First-principles data

- aqueous [Ga(NO2)(H2O)5]²⁺, octahedral, singlet, ligand bound by 1 O; ligand, in any protonation state: nitrite: B3LYP-D4/C-PCM with 12 explicit outer waters average distance between Ga and the ligand's coordinating O 2.002 angstrom, mean bond length ⟨Ga–Ow⟩ 2.004 angstrom, number of H-bonds donated to outer-shell waters 10, no. of H-bonds accepted from outer H₂O 2